crystal & symmetry & case & method & remark & result \\
\hline
AlZn₂Y & P6₃/mmc & - & PET-MAD-S 1.6 (machine-learned potential) & - & K0 71 GPa \\
Ga₅N₃As₂ & C2 & - & r2SCAN & - & average Ga-site bond length (first coordination sphere) 2.009 Å \\
Cu₄RbCsCl₄I₂ & Pm & - & HSE06 & - & formation enthalpy -1.07 eV per atom \\
C₈H₅BrN₂O₆ & P1̄ & - & rVV10 & - & calculated density 2.035 g/cm³; mean NN distance 1.247 Å; unit cell dimension a 4.790 Å; lattice parameter b 9.453 Å; c 11.62 Å; average Br-site bond length (first coordination sphere) 1.899 Å \\
TiKCs₂F₆ & Fm3̄m & biaxially strained by -0.75% in the (111) plane & PBEsol+DMFT & - & maximum dynamically screened moment of a d shell in the paramagnetic state 0.983 μ_B; maximum equal-time d-shell moment 1.211 μ_B \\
Hf₃Sc₂N₄ & P3̄m1 & - & PBEsol & - & formation enthalpy -1.83 eV per atom \\
CsCl-type RuV & - & - & PBEsol & - & elastic constant C44 110.6 GPa; ν (Hill average) 0.356; speed of sound (longitudinal, polycrystalline) 6.407 km s⁻¹; aggregate shear-wave velocity VS 3.031 km s⁻¹; Debye temperature derived from elastic moduli 430.6 K \\
Pb3Se2Te & P31m & - & r2SCAN & - & formation enthalpy -0.48 eV per atom \\
Al₃Sc₂BN₆ & R3 & - & HSE06 & - & calculated electronic band gap 4.57 eV \\
Hf2N2Se & P63/mmc & -0.8% biaxial strain in the (0001) plane & MS0 & - & harmonic average of the effective mass of holes over crystal directions 0.397 mₑ; total energy per atom referenced to zero strain 2.495 meV/atom; mean biaxial stress (tension positive) -3.024 GPa \\
ScPtCuSn & F-43m & - & RPA@r2SCAN & - & formation enthalpy -0.73 eV per atom \\
Fe₂MnSi & Pm3̄m & - & r2SCAN & not the ground state; doubtful & near-Fermi-level density of states (DOS, window half-width ≈ 0.4 eV) 0.757 states/eV per atom; spin polarization near the Fermi level 84.33 % \\